Simulation summary

We ran HSE06 on a Ru_Te center in InSiTe3 (P-31m) (x_Ru = 16.7%) and found that its calculated highest occupied to lowest unoccupied eigenvalue gap is 0.000 eV.

When SrHN(100) (Cmcm) (thickness t = 12.9 Å) is calculated with PBEsol, the calculated band-gap energy is 0.85 eV.